Computed values

With r2SCAN on r2SCAN+rVV10 geometries, we obtain for reacted SiMeCl3 (split into CH3Cl2Si (on Ru) and Cl (on Ru)) on bare Ru(0001) slab (0.99 nm⁻² coverage) (remark: other products may be lower) a surface work function in the presence of the adsorbate of 4.53 eV.

Calculations on V_O near the a-Al$_{2}$O$_{3}$/a-SiO$_{2}$ interface (4.4 Å from interface 1 in a-Al$_{2}$O$_{3}$, coordinated by 3 Al) with TASK (remark: one site in one model; a metastable level in HSE06; the same calculation in HSE06 missed its lab check) yield a thermodynamic transition level ε(-1/-2) relative to the valence band maximum of amorphous Al$_{2}$O$_{3}$ of 4.82 eV.

Calculations on one Mn atom on suspended single-layer 1H-WS$_{2}$ with a vacancy cluster of one W plus its six nearest-neighbour S atoms (as-landed position, N$_{sheet}$ = 74 with PBC) with r2SCAN+rVV10 yield an energy of the highest occupied state referenced to the atom-side vacuum level of -5.61 eV and a LUMO energy relative to the vacuum level on the atom's side of -5.46 eV.

With DFT (r2SCAN), we obtain for an adsorbed silicon atom on the Si-terminated surface of (010)-oriented C49 TiSi$_{2}$ (unreconstructed, termination with the lowest surface energy) (remark: not checked against measurements; this ideal face wouldn't be stable in equilibrium) an effective attempt frequency ν* (Vineyard) for migration across [100] of 0.62 THz and an imaginary frequency of the transition state across [100] (absolute value) of 2.1 THz.

Calculations on [Mn(NH$_{3}$)$_{5}$(H$_{2}$O)]²⁺ in aqueous solution (octahedral, S = 5/2) with ωB97M-V/SMD//B3LYP-D4 with no outer waters yield an E(HOMO) of -8.390 eV, an E$_{LUMO}$ (possibly a diffuse state) of 0.570 eV, a solvation energy from a continuum solvent model of -776.2 kJ mol⁻¹ and a molecular dipole moment referenced to the center of mass of 1.90 D.

With DFT (LDA), we obtain for perovskite-phase SrTiO$_{3}$ with La occupying 1 of the Sr sites and Al occupying 1 of the Ti sites in 4 formula units (lowest-energy config. found, stress = 0, SG P2, pseudocubic a ≤ b ≤ c, single domain, 0 K, const. strain) (remark: the same calculation in r2SCAN+rVV10 missed its lab check; functionals disagree on whether it's polar; omits the quantum motion that keeps real SrTiO3 non-polar) a dielectric constant along b between fields of ±1 MV/cm of 115, an induced dielectric polarization P$_{ind}$ (E ∥ b, 1 MV/cm) of 10.08 μC/cm² and a stored energy density U under an electric field of 1 MV/cm along b of 4.18 J/cm³.

Calculations on an O atom (bonded to 2 In and 1 Ga; 3.87 Å from the defect) at interstitial H (charge +1; as a hydroxyl; nearest metals Zn at 2.5 Å, In at 2.6 Å, Zn at 2.6 Å, In at 2.8 Å and In at 3.0 Å) in amorphous InGaZnO4 of low density (4.75 g/cm³) with DFT (r2SCAN) (remark: not checked against measurements; a learned potential made the glass; without the cell's charged background, about 0.2 eV higher per unit of positive charge; with the core hole its sign may differ) yield an initial-state O 1s core-level shift (CLS) from the mean O binding energy in the defect-free film of -0.20 eV and an initial-state oxygen 1s core-electron binding energy minus that of the same atom without the defect of -0.04 eV.

Calculations on hexagonal GaN (P63mc) with Ge substituting for 6.25% of the N atoms (2.7×10²¹ cm⁻³) (neutral dopants in a periodic supercell, undoped r2SCAN lattice parameters, without SOC) with DFT (r2SCAN) (remark: not checked against measurements; the valence band edge is ill-defined) yield a theoretical mean energy of the second-lowest minority-spin impurity band in the gap (above the valence band edge) of 1.02 eV, a theoretical bottom of the second-lowest minority-spin impurity band in the gap (above the valence band edge) of 0.75 eV, a theoretical top of the second-lowest minority-spin impurity band in the gap (above the valence band edge) of 2.24 eV, a filling of the second-lowest minority-spin impurity band in the gap of 84 %, a share on Ge of the second-lowest minority-spin impurity band in the gap of 31 % and a contribution of the neighbors of Ge to the second-lowest minority-spin impurity band in the gap of 27 %.